Computed values

tetragonal AlPd6Mo (P4/mmm), W dopant on a Mo site (W_Mo), on 1 of 4 sublattice sites
functional: LDA
remark: doubtful: it includes the strain energy of another functional's geometry
ΔE_sub: 0.01 eV

triclinic ZnCu2SiTe4 (P1)
functional: r2SCAN
volume: 26.6 Å^3/atom